Calculated properties

| Compound | Symmetry | Case | Functional | Lattice thermal conductivity in its worst direction at 300 K by the Boltzmann equation in r2SCAN [W/(m K)] | Ratio of the best direction's lattice thermal conductivity to the worst's at 300 K by the Boltzmann equation in r2SCAN | Mean width of the phonons, as a share of their frequency, in r2SCAN with dispersion forces at 300 K [%] | Share of the lattice thermal conductivity that is tunnelling between modes in r2SCAN with dispersion forces at 300 K [%] |
|---|---|---|---|---|---|---|---|
| CdSiO3 | P21/c | temperature: 300 | Boltzmann equation in r2SCAN+rVV10 | 1.59 | 1.52 | 3.6 | 32 |